Task: estimate the PBEsol result for the band of the C-H stretch of CH bonded to two C and Hf (5 modes per cell) at the reacting site before the step O-Hf(C5H5)(NMe2)2* → O-HfH(C5H5)(NMe2)* + MeN=CH2 (earlier: HfCp(NMe2)3 binds at O-H and loses NMe2 as HNMe2) on low-cristobalite SiO2(101) (single-silanol coverage: 4.9 nm⁻²) (1.6 nm² cell) (remark: not checked against measurements; rough, from few k-points).
Answer: per-cell infrared absorption intensity summed over x and y in the surface plane 21 km/mol

Q: What does PBEsol give for the band of the antisymmetric deformation of CH3 bonded to N (mixed with the scissor of CH2 bonded to C and N; antisymmetric deformation of CH3 bonded to C; the higher in wavenumber of 2 such; 7 modes per cell) at the reacting site after the step Hf(NEtMe)4 → Hf(NEtMe)3* + NEtMe* on clean β-Si3N4(0001) surface (1.5 nm² cell) (remark: not checked against measurements; the product may have lower forms)?
A: The out-of-plane IR intensity per cell is 16 km/mol.